4H-SiC(0001) with one H per top Si atom, after an uptake of 6.1 HF nm⁻², simulation cell with a 0.98 nm² cross-section parallel to the surface | r2SCAN+rVV10 (remark: a rebuilt layer, which a real surface needn't reach; on the hexagonally stacked one of this polytype's two terraces) | average Bader charge before modification on lifted surface Si bonded to 2 added F: 2.87 e | Bader charge after modification (mean), lifted surface Si bonded to 2 added F: 3.13 e | mean bond length before surface treatment for the retained back bonds to carbon of a lifted surface silicon atom binding 2 added F: 1.879 angstrom | avg. Si–C backbond length, post-modification (intact bonds only, raised surface Si with 2 added F attached): 1.857 angstrom
α-cristobalite SiO2(101) surface with 4.9 single silanol groups per nm², surface O atom (bonded to H and Si, and to Ta of the adsorbate; donating an H bond to O; level with the adsorbate-free surface's top heavy atom) beside intact adsorbed Ta(OMe)5, at a coverage of 0.61/nm² | r2SCAN ΔSCF on r2SCAN+rVV10 geometries (remark: its lab check passed, but had no case like this) | O 1s binding energy (referenced to the vacuum level of the adsorbate-free surface, calibrated to one measured line): 538.97 eV | ΔBE(O 1s) vs. the substrate peak: 1.00 eV | O 1s CLS in the initial-state approximation, relative to the substrate peak: 0.89 eV | O 1s XPS shift due to final-state effects, measured from the substrate's own peak: 0.11 eV
hexagonal TaSi2 (P6222), B_i defect, energetically preferred site, B with 4 Si and 4 Ta neighbors | DFT (r2SCAN) | B LVM energy (lowest of 3 modes, fixed host): 63 meV | intermediate ħω of the three localized B modes in a rigid host lattice: 76 meV | vibrational quantum hν of B in a rigid host (stiffest of three modes): 84 meV
uncovered (110) face of tungsten, band of the C-C stretch of CH bonded to two C and W (mixed with the bend of CH bonded to two C and two W; bend of CH bonded to two C and W; the highest in wavenumber of 3 such; one mode per cell) at the reacting site after the step aniline → NHPh* + H* (aniline dissociates at a bond to H), cell covering 1.1 square nanometres | rev-vdW-DF2 (remark: such values missed their lab check in r2SCAN+rVV10; the product may have lower forms) | harmonic frequency: 1376 cm^-1
interstitial H in amorphous Ga-Zn oxide (Ga:Zn = 2:1), mean over samples | r2SCAN + transition-state theory (remark: a learned potential made the glass; the activation energy is too high, to judge by measurements) | log10 D (cm²/s) at 100 °C, q = +1: -17.2
H grain-boundary diffusion in fcc Ir along the Σ5 (210)[001] symmetric tilt boundary | DFT (PBEsol) (remark: the same calculation in r2SCAN missed its lab check) | energy penalty for substitutional occupancy by H relative to its most stable state there: 1.09 eV | energy of the H interstitial relative to the lowest-energy H configuration there: 0.00 eV
Sb-doped InGaZnO4 (R3m, 11.1% of Ga sites substituted, 1.4×10²¹ cm⁻³), non-SOC calculation, crystal with distinct Ga and Zn layers, ordered array of charge-neutral dopants, local symmetry C_s, undoped lattice constants from r2SCAN | DFT (r2SCAN) (remark: not checked against measurements; another form is close in energy, and other methods may prefer it) | ⟨E⟩ of the Sb p level in the conduction band w.r.t. the valence band top: 4.54 eV | bottom of the Sb p level in the conduction band (above the valence band edge): 4.34 eV | top of the Sb-p-derived conduction-band states above the valence band maximum: 5.14 eV | filling of the conduction-band Sb p level: 0.0 % | share on Sb of the Sb p level in the conduction band: 34 %
Cl_O in amorphous In-Ga-Zn-O (In:Ga:Zn = 1:3:6), site: O, original coordination: 4 Zn (1.93, 1.98, 2.00, 2.11 Å) | HSE06 (relaxed in HSE06) (remark: a learned potential made the glass; not checked against measurements; one site in one model) | Fermi level, counted upwards from the conduction band minimum, at which the ion takes two electrons and parts into a neutral O vacancy and a distant ion (charge +1): 0.49 eV